Computed values

crystal & symmetry & theory & remark & result \\
\hline
BaHfGe2O7 & C2 & DFT (r2SCAN) & signs depend on the cell's orientation & electro-optical coefficient r22 0.10 pm/V; electro-optical coefficient r63 0.02 pm/V \\
ZnIn2Te2Se2 & P1 & r²SCAN and r²SCAN+rVV10 & signs depend on the cell's orientation & electro-optical coefficient r63 -5.15 pm/V; electro-optical coefficient r52 -4.58 pm/V; electro-optical coefficient r41 -4.47 pm/V; electro-optical coefficient r43 -1.10 pm/V; electro-optical coefficient r32 -0.95 pm/V; electro-optical coefficient r42 0.67 pm/V \\
ordered Sr$_{3.5}$Ca$_{0.5}$PdO$_6$ & R32, No. 155 & DFT (r2SCAN) & signs depend on the cell's orientation & electro-optical coefficient r11 -0.51 pm/V; electro-optical coefficient r41 0.22 pm/V \\
Hf$_3$SiO$_8$ & I$\bar{4}$2m, No. 121 & DFT (r2SCAN) & signs depend on the cell's orientation & electro-optical coefficient r41 -1.82 pm/V; electro-optical coefficient r63 -1.28 pm/V \\
Zr$_2$TiNi$_4$Sb$_4$ & I$\bar{4}$2m, No. 121 & DFT (r2SCAN) & signs depend on the cell's orientation & electro-optical coefficient r41 0.80 pm/V; electro-optical coefficient r63 0.75 pm/V \\
GeSiON$_2$ & Cm, No. 8 & DFT (r2SCAN) & signs depend on the cell's orientation & electro-optical coefficient r62 -0.40 pm/V; electro-optical coefficient r21 -0.29 pm/V; electro-optical coefficient r53 0.29 pm/V; electro-optical coefficient r31 0.02 pm/V \\
Al$_{17}$O$_{21}$N$_3$ & P1, No. 1 & DFT (r2SCAN) & signs depend on the cell's orientation & electro-optical coefficient r33 0.02 pm/V; electro-optical coefficient r51 -0.02 pm/V; electro-optical coefficient r61 0.02 pm/V; electro-optical coefficient r42 -0.02 pm/V; electro-optical coefficient r23 0.02 pm/V; electro-optical coefficient r13 -0.01 pm/V \\
Al(OH)3 & P212121 & DFT (r2SCAN) & signs depend on the cell's orientation & electro-optical coefficient r41 0.30 pm/V; electro-optical coefficient r63 -0.26 pm/V; electro-optical coefficient r52 0.24 pm/V \\
AgMgVO$_4$ & I$\bar{4}$, No. 82 & DFT (r2SCAN) & signs depend on the cell's orientation & electro-optical coefficient r13 4.04 pm/V; electro-optical coefficient r41 1.74 pm/V; electro-optical coefficient r51 1.04 pm/V; electro-optical coefficient r63 0.65 pm/V \\
ZnMo2O7 & P21 & DFT (r2SCAN) & signs depend on the cell's orientation & electro-optical coefficient r63 0.38 pm/V; electro-optical coefficient r32 0.21 pm/V \\
Se$_2$F & P1, No. 1 & r²SCAN and r²SCAN+rVV10 & signs depend on the cell's orientation & electro-optical coefficient r13 -20.7 pm/V; electro-optical coefficient r11 16.3 pm/V; electro-optical coefficient r53 10.9 pm/V; electro-optical coefficient r31 8.86 pm/V; electro-optical coefficient r51 -8.36 pm/V; electro-optical coefficient r12 -6.61 pm/V \\
ordered AgGaSe$_{1.5}$S$_{0.5}$ & C2, No. 5 & DFT (r2SCAN) & signs depend on the cell's orientation & electro-optical coefficient r12 3.12 pm/V; electro-optical coefficient r32 -2.97 pm/V; electro-optical coefficient r43 -2.96 pm/V; electro-optical coefficient r61 2.76 pm/V; electro-optical coefficient r63 -2.42 pm/V; electro-optical coefficient r52 -2.31 pm/V \\